tetragonal CrFe2Ir (space group I4/mmm, tetragonal) was studied in r²SCAN, where its maximum ρλ over the transport axes equals 9.51 ×10⁻¹⁶ Ω m² and its spin polarisation of the current equals -29 %.

orthorhombic Y3Ag2Al9 (space group Immm, orthorhombic) was studied in r²SCAN, where its maximum ρλ over the transport axes equals 42.7 ×10⁻¹⁶ Ω m².

Within r²SCAN, tetragonal Ca2PtZn4Ga3 (space group P-4m2, tetragonal) is found to have a maximum ρλ over the transport axes of 23.3 ×10⁻¹⁶ Ω m².

orthorhombic Ba6Au5Sn (space group Immm, orthorhombic) was studied in r²SCAN, where its maximum ρλ over the transport axes equals 30.2 ×10⁻¹⁶ Ω m².

orthorhombic NiPd14Ag (space group Amm2, orthorhombic) was studied in r²SCAN, where its maximum ρλ over the transport axes equals 13.8 ×10⁻¹⁶ Ω m² and its spin polarisation of the current equals 23 %.

monoclinic TaPd4In (space group C2/m, monoclinic) was studied in r²SCAN, where its maximum ρλ over the transport axes equals 19.0 ×10⁻¹⁶ Ω m².

Within r²SCAN, hexagonal CaAu2Sn (space group P6_3/mmc, hexagonal) is found to have a maximum ρλ over the transport axes of 16.3 ×10⁻¹⁶ Ω m².

rhombohedral Fr3Mn2O8 (space group R-3m, rhombohedral) was studied in r2SCAN+U, where its maximum ρλ over the transport axes equals 143 ×10⁻¹⁶ Ω m² and its spin polarisation of the current equals 100 %.

Within r²SCAN, hexagonal RhZn2Al6 (space group P-62m, hexagonal) is found to have a maximum ρλ over the transport axes of 17.5 ×10⁻¹⁶ Ω m².

orthorhombic Mg2NiP (space group Amm2, orthorhombic) was studied in r²SCAN, where its maximum ρλ over the transport axes equals 23.2 ×10⁻¹⁶ Ω m².

monoclinic Cr2SbS2 (space group P2_1/m, monoclinic) was studied in r²SCAN, where its maximum ρλ over the transport axes equals 128 ×10⁻¹⁶ Ω m².

monoclinic TaW (space group P2_1/m, monoclinic) was studied in r²SCAN, where its maximum ρλ over the transport axes equals 8.09 ×10⁻¹⁶ Ω m².

RhGa3 (space group P42/mnm) was studied in r²SCAN, where its maximum ρλ over the transport axes equals 79.5 ×10⁻¹⁶ Ω m².

tetragonal Ba2ScAg3Bi4 (space group P-4m2, tetragonal) was studied in r2SCAN+rVV10, where its maximum ρλ over the transport axes equals 145 ×10⁻¹⁶ Ω m² and its spin polarisation of the current equals -18 %.

orthorhombic TbNiGe2 (space group Cmcm, orthorhombic) was studied in r²SCAN, where its maximum ρλ over the transport axes equals 23.9 ×10⁻¹⁶ Ω m².

Within r²SCAN, orthorhombic SrCaRu2O6 (space group Pmc2_1, orthorhombic) is found to have a maximum ρλ over the transport axes of 27.7 ×10⁻¹⁶ Ω m² and a spin polarisation of the current of -100 %.

tetragonal Sr2Ag3Sn4Ge (space group P-4m2, tetragonal) was studied in r²SCAN, where its maximum ρλ over the transport axes equals 78.8 ×10⁻¹⁶ Ω m².

Within r²SCAN, monoclinic LaCu2Sn2 (space group C2/m, monoclinic) is found to have a maximum ρλ over the transport axes of 25.3 ×10⁻¹⁶ Ω m².

tetragonal Sr2Pd3PtZn4 (space group P-4m2, tetragonal) was studied in r²SCAN, where its maximum ρλ over the transport axes equals 60.6 ×10⁻¹⁶ Ω m².

Within r²SCAN, monoclinic Ba4Pt2Ga3 (space group C2/m, monoclinic) is found to have a maximum ρλ over the transport axes of 49.7 ×10⁻¹⁶ Ω m².

Within r²SCAN, orthorhombic Ti2NbGe6 (space group C222, orthorhombic) is found to have a maximum ρλ over the transport axes of 20.5 ×10⁻¹⁶ Ω m².

Within r²SCAN, orthorhombic Y2PdAuGa4 (space group Amm2, orthorhombic) is found to have a maximum ρλ over the transport axes of 36.3 ×10⁻¹⁶ Ω m².

Within r²SCAN, orthorhombic Zr2Rh5Ir (space group Pbam, orthorhombic) is found to have a maximum ρλ over the transport axes of 10.8 ×10⁻¹⁶ Ω m².

Within r²SCAN, orthorhombic Ti6IrN4 (space group Cmcm, orthorhombic) is found to have a maximum ρλ over the transport axes of 20.2 ×10⁻¹⁶ Ω m².